Calculated properties

gaseous chlorodimethylgallium (GaMe2Cl), Ga atom (bonded to 2 C and Cl), isolated molecule
functional: r2SCAN+rVV10
bond length Ga-C: 1.94 Å
bond length Ga-Cl: 2.17 Å

OH-terminated α-cristobalite SiO2(101) bearing 4.9 single Si–OH groups per square nanometer, Ga atom (in C4H10Ga; bonded to 2 C, and to 2 O of the surface) of the adsorbed product of the step O-H* + GaEt3 → O-GaEt2* + C2H6, coverage 0.61 per nm²
functional: r2SCAN+rVV10
remark: the product may have lower forms
bond length Ga-C: 1.96 Å
shortest bond length Ga-O (to the surface): 1.89 Å
longest bond length Ga-O (to the surface): 2.25 Å
height above the adsorbate-free surface's top heavy atom: 1.0 Å